Calculated properties

1. Cs₂PtH₄ in I4/mmm, no. 139: DFT-PBEsol formation enthalpy -0.43 eV per atom
2. NaInGeO₄ in I4̄, no. 82: DFT-HSE06 formation enthalpy -1.70 eV per atom
3. TaNbCN in P6₃mc, no. 186: DFT-r2SCAN formation enthalpy -0.95 eV per atom
4. Cd4SSeTe2 in R3m: DFT-PBEsol formation enthalpy -0.46 eV per atom
5. InAl₄P₅ in I4̄, no. 82: DFT-PBEsol formation enthalpy -0.50 eV per atom
6. Ag₃Au₃TaNbS₈ in C222, no. 21: r2SCAN+D3(BJ) formation enthalpy -0.48 eV per atom
7. LiScS2 in P-3m1: DFT-PBEsol formation enthalpy -1.81 eV per atom
8. Mg₂ZrIn in P4/mmm, no. 123: DFT-PBEsol formation enthalpy -0.05 eV per atom
9. Ba2N2Te in C2/m: WC formation enthalpy -1.22 eV per atom
10. Nb2InC in R3m: DFT-r2SCAN formation enthalpy -0.55 eV per atom
11. GaSn₂ in C2/m, no. 12: DFT (LDA) formation enthalpy 0.14 eV per atom
12. SrMg₂Cu in R3m, no. 160: r2SCAN+SOC formation enthalpy 0.01 eV per atom
13. half-Heusler MgNiSb in F-43m: DFT-r2SCAN formation enthalpy -0.44 eV per atom
14. NaKSe in P4/nmm, no. 129: DFT-HSE06 formation enthalpy -0.99 eV per atom
15. B7N4P3 in I-4m2: SCAN+rVV10 formation enthalpy -0.60 eV per atom
16. chalcopyrite AgGaS₂ in I4̄2d, no. 122: MACE-MPA-0 (machine-learned potential) formation enthalpy -0.53 eV per atom; vs lab value: formation enthalpy = -302.8 kJ/mol (298 K, EMF)